Simulation summary

Within r2SCAN meta-GGA, Mg2Zr7Pt (P4/mmm, No. 123) (remark: the magnetic order is undecided) is found to have a largest atomic moment of 0.18 μB, a magnetisation of 0.01 T, a size of the spin polarisation at Fermi level of 0.0 % and a lead of parallel spins over the best other order of 0.0 meV per magnetic atom.
Rb3V2Br9 (P63/mmc) was studied in r2SCAN+U+rVV10 (remark: the magnetic order is undecided), where its largest atomic moment equals 1.81 μB, its magnetisation equals 0.11 T and its lead of parallel spins over the best other order equals 0.0 meV per magnetic atom.
Within r2SCAN+rVV10, NaCo2InS4 (P-3m1, No. 164) is found to have a largest atomic moment of 2.26 μB, a magnetisation of 0.00 T and a lead of parallel spins over the best other order of -123 meV per magnetic atom.
Within r2SCAN+rVV10, Li2CrCl4 (C2/m) is found to have a largest atomic moment of 3.41 μB, a magnetisation of 0.00 T and a lead of parallel spins over the best other order of -13 meV per magnetic atom.
Within r2SCAN+rVV10, FeGaN2 (I-42d, No. 122) is found to have a largest atomic moment of 3.36 μB, a magnetisation of 0.00 T and a lead of parallel spins over the best other order of -565 meV per magnetic atom.
Within r2SCAN meta-GGA, Cs2RhO2 (Immm) (remark: the magnetic order is undecided) is found to have a largest atomic moment of 0.57 μB, a magnetisation of 0.11 T, a size of the spin polarisation at Fermi level of 100 % and a lead of parallel spins over the best other order of 1 meV per magnetic atom.
Within DFT (PBE), NaEu2Cu2P3 (R-3m, No. 166) is found to have a largest atomic moment of 6.45 μB, a magnetisation of 0.90 T, a size of the spin polarisation at Fermi level of 83 % and a lead of parallel spins over the best other order of 4 meV per magnetic atom.
Within r2SCAN meta-GGA, YTi2Ga4 (I4/mmm, No. 139) is found to have a largest atomic moment of 0.76 μB, a magnetisation of 0.00 T, a size of the spin polarisation at Fermi level of 0.0 % and a lead of parallel spins over the best other order of -13 meV per magnetic atom.
LiCo2Se2 (P-4m2, No. 115) was studied in r2SCAN meta-GGA (remark: the magnetic order is undecided), where its largest atomic moment equals 2.22 μB, its magnetisation equals 0.00 T, its size of the spin polarisation at Fermi level equals 0.0 % and its lead of parallel spins over the best other order equals -3 meV per magnetic atom.
Co3O4 (Cmmm) was studied in r2SCAN+U+rVV10, where its largest atomic moment equals 2.38 μB, its magnetisation equals 0.00 T, its size of the spin polarisation at Fermi level equals 0.0 % and its lead of parallel spins over the best other order equals -5 meV per magnetic atom. Measurements on Co3O4 (spinel) find an ordered moment of 3.26 μB (for Co, 4.2 K, tetrahedral Co2+ site).
Within r2SCAN meta-GGA, La2Fe5Ge2 (R-3m, No. 166) is found to have a largest atomic moment of 2.79 μB, a magnetisation of 0.31 T, a size of the spin polarisation at Fermi level of 16 % and a lead of parallel spins over the best other order of -32 meV per magnetic atom.
Within r2SCAN+rVV10, GdBrF (R3m, No. 160) (remark: the magnetic order is undecided) is found to have a largest atomic moment of 7.13 μB, a magnetisation of 1.41 T and a lead of parallel spins over the best other order of -0.1 meV per magnetic atom.
Co4O3(PO4)2 (P-1, No. 2) was studied in r2SCAN+U, where its largest atomic moment equals 2.76 μB, its magnetisation equals 0.00 T and its lead of parallel spins over the best other order equals -244 meV per magnetic atom.
Ra2NiCoO6 (R-3m, No. 166) was studied in r2SCAN meta-GGA, where its largest atomic moment equals 1.62 μB and its size of the spin polarisation at Fermi level equals 100 %.
Within DFT (PBE), La2MgFeO6 (P21/c, No. 14) is found to have a largest atomic moment of 2.92 μB and a magnetisation of 0.38 T.
Fe2H (P-4m2, No. 115) was studied in r2SCAN meta-GGA, where its largest atomic moment equals 2.39 μB, its magnetisation equals 2.31 T, its size of the spin polarisation at Fermi level equals 7 % and its lead of parallel spins over the best other order equals 260 meV per magnetic atom.